Computed values

Compound, Space group, Method, Remark, Mixing enthalpy with respect to Pm-3m CrPt3 and Pm-3m CrNi3 [meV atom⁻¹]
intermetallic Cr2Ni5Pt, No. 139, rev-vdW-DF2, doubtful: it includes the strain energy of another functional's geometry, -4.947